Calculated properties

When GaAlSb2 [R3m] is calculated with GW (G₀W₀@PBE), the theoretical smallest direct gap is 0.639 eV.
We ran DFT-LDA on YB4 [P4/mbm] and found that its formation energy is -0.6 eV per atom. Measurements on it find a formation enthalpy of -261.7 kJ/mol (UB4 type, 298 K, reaction calorimetry with Pt).
When titanium monosulfide [No. 129] (on the lattice of ZrS) is calculated with DFT (PBE), the density of states within about 0.2 eV of the Fermi level is 1.011 states/eV per atom, the mean Fermi velocity is 3.619 10⁵ m/s, the Drude plasma energy (mean over directions) is 5.095 eV, the Drude plasma energy (in the basal plane) is 6.162 eV, the Drude plasma energy (along c) is 1.386 eV and the resistivity times mean free path, ρλ (mean over directions) is 8.696 10⁻¹⁶ Ω m².
We ran DFT (PBEsol) on InBNAs [No. 156] (remark: without LO-TO splitting) and found that its highest zone-center phonon frequency is 908 cm⁻¹.
When wurtzite AlN [P63mc] (+2% uniaxial strain along [0001]) is calculated with MEAM (force field), the energy relative to the unstrained cell is 3.204 meV/atom and the uniaxial stress, positive in tension is 5.017 GPa.
We ran DFT (PBEsol) on NiAs-type chromium antimonide (+3.6% biaxial strain in the (10-10) plane) and found that its lattice constant c is 5.936 Å, its density is 7.174 g/cm³, its mean distance to the nearest neighbour is 2.708 Å, its shortest distance from Cr to its first shell of neighbours is 2.708 Å, its longest distance from Cr to its first shell of neighbours is 2.968 Å and its strain normal to the (10-10) plane is -2.996 %. Measurements on unstrained CrSb (NiAs type, P63/mmc) find a = 4.13, c = 5.45 Å. Measurements on unstrained CrSb (hexagonal, P63/mmc) find a density of 7.11 g/cm³ (298 K).
When Sn2Cu3Ag3 [No. 6] (+2% uniaxial strain along [001], other dimensions held) is calculated with DFT (PBE), the mean distance to the nearest neighbour is 2.806 Å, the shortest distance from Ag to its first shell of neighbours is 2.753 Å and the longest distance from Ag to its first shell of neighbours is 3.143 Å.
We ran DFT-LDA on WAs2O7 [No. 14] (+2.4% biaxial strain in the (010) plane) and found that its theoretical band gap is 2.7 eV.
We ran DFT-LDA on ZrSiO [No. 129] and found that its density of states within about 0.2 eV of the Fermi level is 0.185 states/eV per atom.
We ran SevenNet-0 (machine-learned potential) on ordered In0.5Ga0.5P0.5Sb0.5 [No. 25] (-2.4% biaxial strain in the (100) plane) and found that its energy relative to the unstrained cell is 7.639 meV/atom and its mean in-plane stress, positive in tension is -1.844 GPa.
When SnSi2C3 [No. 119] is calculated with DFT (PBEsol), the bulk modulus is 189 GPa.
When Nb2TiHf2N5 [No. 160] is calculated with DFT (PBEsol), the formation energy is -1.7 eV per atom.
We ran DFT (PBEsol) on SnSiO4 [F-43m] and found that its formation energy is -2.0 eV per atom.
We ran DFT (PBE) on Al5GaPSb4As [No. 6] (+1.5% biaxial strain in the (100) plane, other dimensions held) and found that its mean electron effective mass is 0.08 electron masses.
When K2SbNbO6 [No. 123] (-0.8% biaxial strain in the (001) plane) is calculated with DFT (PBEsol), the theoretical smallest direct gap is 1.489 eV.
When ordered HfS1.5Se0.5 [No. 156] is calculated with PBE+D3(BJ), the volume is 22 Å³ per atom.